Simulation summary

LDA gives monoclinic (P21/c) ZrO$_2$ with La on 12.5% and Si on 6.25% of cation sites and compensating vacancies on 3.12% of O sites (zero external stress, random alloy modelled by one Zr$_{26}$La$_4$Si$_2$O$_{62}$ SQS) (remark: not checked against measurements) a smallest pseudocubic lattice constant of 5.178 angstrom, an intermediate pseudocubic lattice parameter of 5.197 angstrom and a long-axis lattice parameter of the pseudocubic cell of 5.294 angstrom.
PBEsol gives tetragonal Hf$_{0.5}$Zr$_{0.5}$O$_2$ in P42/nmc with Ca at 3.12% of the cation sites, compensating O vacancies at 1.56% and non-compensating O vacancies at 3.12% of the O sites (zero external stress, random alloy modelled by one Zr$_{16}$Hf$_{15}$CaO$_{61}$ SQS) (remark: not checked against measurements; the tetragonal cell is distorted, and is tetragonal only on average; the atoms moved further after the cell was relaxed, which leaves some stress) a smallest pseudocubic lattice constant of 5.064 angstrom, an intermediate pseudocubic lattice parameter of 5.069 angstrom and a long-axis lattice parameter of the pseudocubic cell of 5.150 angstrom.
r2SCAN gives tetragonal ZrO$_2$ in P42/nmc with Y at 6.25% and Ce at 3.12% of the cation sites and O vacancies at 1.56% of the O sites for charge neutrality (zero external stress, random alloy modelled by one Zr$_{29}$Y$_2$CeO$_{63}$ SQS) a smallest pseudocubic lattice constant of 5.123 angstrom, an intermediate pseudocubic lattice parameter of 5.131 angstrom and a long-axis lattice parameter of the pseudocubic cell of 5.207 angstrom.
PBEsol gives Gd-doped, O-deficient tetragonal HfO$_2$ (P42/nmc) with Gd on 6.25% of cation sites and compensating vacancies on 1.56% of O sites (on a (111) polar-phase template at +2% epitaxial strain, in its own energetically favored orientation, one Hf$_{30}$Gd$_2$O$_{63}$ quasirandom configuration) (remark: not checked against measurements; the tetragonal cell is distorted, and is tetragonal only on average) a smallest pseudocubic lattice constant of 5.096 angstrom, an intermediate pseudocubic lattice parameter of 5.107 angstrom and a long-axis lattice parameter of the pseudocubic cell of 5.200 angstrom.